Formula; Symmetry; System; Method; Remark; Electron affinity [eV]; measured
In4Te3S; -; free-standing 2D crystal; r2SCAN+D3(BJ); doubtful; 4.29; -
Mg2Zn3S4Se; Cm, monoclinic; (010)-oriented surface, thickness t = 7.8 Å; r2SCAN meta-GGA; -; 3.13; -
Au4Si; -; (110) film, about 8 Å thick, with Cu for the outermost Au; MS-PBEl; -; 4.56; -
Fe2GeO5; Cmcm, orthorhombic; (010)-oriented surface, thickness t = 9.8 Å; HSE06 hybrid DFT; doubtful; 5.93; -
ZrO2; C2/m, monoclinic; (010)-oriented surface, thickness t = 7.4 Å; vdW-DF3-opt1; -; 2.91; ZrO2 (phase not stated): electron affinity 2.5 eV
Ca2Cu2AsSb; P-6m2, hexagonal; (11-20)-oriented surface, thickness t = 6.4 Å; HSEsol; doubtful: this k-mesh is coarse for a metal; 3.58; -
Ga5PAs4; I-4m2, tetragonal; (100)-oriented surface, thickness t = 4.0 Å; r2SCAN+D3(BJ); -; 3.57; -
In3GaSe2S2; Pm, monoclinic; free-standing 2D crystal, thickness of 2 layers; DFT-LDA; doubtful; 5.09; -
Na2HgSnSe4; I-4; (100) surface, 13.5 Å film; AM05; -; 3.92; -
Rb2CdF4; I4/mmm, tetragonal; (001)-oriented surface, thickness t = 6.9 Å; r2SCAN meta-GGA; -; 1.20; -
Sr2ZnNAs; P2_1/m, monoclinic; (010)-oriented surface, thickness t = 6.0 Å; HSE06 hybrid DFT; -; 2.55; -
SrNi2F6; P-31m, trigonal; (11-20)-oriented surface, thickness t = 10.4 Å; optPBE-vdW; -; 5.26; -
MgSiPAs; Cc, monoclinic; (010)-oriented surface, thickness t = 8.3 Å; DFT-LDA; -; 4.48; -
GaAl2N3; P31m, trigonal; (10-10)-oriented surface, thickness t = 14.1 Å; HSE06 hybrid DFT; -; 2.58; -
rocksaline MgMoN2; -; (11-20)-oriented surface, thickness t = 4.3 Å; r2SCAN meta-GGA; -; 3.83; -
GeSi3; P-4m2, tetragonal; (100)-oriented surface, 5.8 Å thick hydrogen-passivated film; HSE06 hybrid DFT; -; 3.06; -
HfSi2C3; Imm2; (100) surface, 6.4 Å film; r2SCAN+D3(BJ); -; 3.26; -
Ga3NAsSb; Imm2, orthorhombic; (100)-oriented surface, thickness t = 11.2 Å; r2SCAN meta-GGA; -; 4.57; -
GeTe; -; free-standing 2D crystal; HSE06 hybrid DFT; -; 3.74; -
InSiO3; P-31m, trigonal; (11-20)-oriented surface, thickness t = 4.8 Å; r2SCAN+D4; -; 4.46; -
As2O3; -; free-standing 2D crystal; r2SCAN+rVV10; -; 2.08; -
TlHClBr; Cm, monoclinic; (010)-oriented surface, thickness t = 15.0 Å; HISS; -; 2.24; -
NaCaClBr2; Cmcm; (100) surface, 4.1 Å film; DFT (PBEsol); -; 2.76; -
WSTe; -; neutral antisite W on the Te sublattice in a sheet, supercell size: 48 atoms; r2SCAN+rVV10; doubtful; 4.98; -
corundum-type In2O3; R-3c, rhombohedral; (11-20)-oriented surface, thickness t = 11.0 Å; DFT (PBEsol); -; 6.05; In2O3 (Ia-3): electron affinity 4.5 eV
NaAuO2; Cmcm, orthorhombic; (100)-oriented surface, thickness t = 5.4 Å; DFT-LDA; -; 4.52; -
AgZnPS4; I-4, tetragonal; (100)-oriented surface, thickness t = 8.5 Å; HSE06 hybrid DFT; -; 3.20; -
Ca4PBr5; C2/m; (010) surface, 4.2 Å film; r2SCAN+SOC; -; 2.62; -
MoO2; Fm-3m, cubic; (311)-oriented surface, thickness t = 8.9 Å; HISS; -; 3.26; -
Ba2HgAsBi; Cmc21; (100) surface, 9.5 Å film; HSE12; -; 2.80; -
Bi2S2Se; Immm, orthorhombic; (100)-oriented surface, thickness t = 12.2 Å; r2SCAN meta-GGA; -; 3.84; -
BaPbF6; R-3, rhombohedral; (11-20)-oriented surface, thickness t = 11.1 Å; r2SCAN meta-GGA; -; 5.81; -